Calculated properties

| Crystal | Case | Theory | Remark | Result |
|---|---|---|---|---|
| Mo(110) + 0.5 ML O (3-fold hollow, 2×1) | one impact of a neutral 35 eV Ar atom, 0° incidence, aimed 0.1 Å from the midpoint of the widest opening between the uppermost atoms, line of flight 1.57 Å from a Mo atom lying 0.1 Å beneath the top and 1.60 Å from another Mo atom lying 0.1 Å beneath the top, T<sub>slab</sub> = 0 K, depths below the topmost host atom (negative above) | r²SCAN molecular dynamics | one trajectory, not a mean | kinetic energy of the target slab 200.4 fs into the simulation 17.07 eV; kinetic energy of the target slab 368.4 fs into the simulation 6.84 eV |
| melt-quenched amorphous InGaZnO<sub>4</sub> (quench rate 270 K/ps) | Ga atom (bonded to 4 O; 3.48 Å from the defect) at an O vacancy with one H 4.0 Å away (charge -1; as H on metal; the missing O was bonded to 2 In and 1 Ga; the metals nearest to the vacant site are Zn at 1.7 Å, In at 2.0 Å, In at 2.5 Å, Zn at 3.0 Å and Ga at 3.5 Å) | LAK on r²SCAN geometries | such values missed their lab check; a learned potential made the glass; it may ionize in a larger cell; metals trap two of the electrons, and in HSE06 such forms are almost never as stable as charge +1 | ⁷¹Ga quadrupole coupling constant (C_Q) 19.3 MHz |